Simulation summary

Sc3Ru2Rh [P4/mmm, No. 123]; r2SCAN meta-GGA; unscreened plasma energy of free electrons: 6.27 eV; least unscreened plasma energy over polarisations: 6.08 eV; lowest plasmon: 11.12 eV; sunlight absorbed by an opaque piece: 41 %; daylight through a 10 nm film: 36 %; width of hyperbolic range: 0.00 eV
Ca2Ru2BP2 [C2/m]; r2SCAN meta-GGA; unscreened plasma energy of free electrons: 3.68 eV; least unscreened plasma energy over polarisations: 1.59 eV; lowest plasmon: 17.30 eV; sunlight absorbed by an opaque piece: 55 %; daylight through a 10 nm film: 35 %; width of hyperbolic range: 0.34 eV